Computed values

When the CsCl-type RhAl(110) / about 10 Å of melt-quenched TiN / CsCl-type RhAl(110) junction (ground state among 3 small samples only, first-named layer at the bottom, close-packed rows parallel across the stack) is calculated with r2SCAN meta-GGA (remark: a learned potential made the glass), the ⟨q_Bader⟩ of interlayer Ti is 1.75 e and the ⟨q_Bader⟩ of interlayer N is -1.67 e.